Simulation summary

According to PET-OMat-S (machine-learned potential), Lu<sub>2</sub>Pd<sub>5</sub>B<sub>4</sub> [Fmmm, #69] (remark: without LO-TO splitting) has a highest-frequency Γ mode without LO–TO splitting of 742 cm-1.